## Sc₃Hf₄N₈ (C2/m)
phonons alone in r2SCAN, at 300 K results
electron λ_mfp (300 K, r2SCAN): 13.1 nm

## Rb₂Ag₅Au₅ (Pmmm)
phonons alone in r2SCAN, at 300 K results
electron λ_mfp (300 K, r2SCAN): 17.6 nm

## Ti₂TaC₃ (P3̄m1)
phonons alone in r2SCAN, at 300 K results
electron λ_mfp (300 K, r2SCAN): 7.6 nm

## Hf₂InC MAX phase (P6₃/mmc)
phonons alone in r2SCAN, at 300 K results
electron λ_mfp (300 K, r2SCAN): 16.2 nm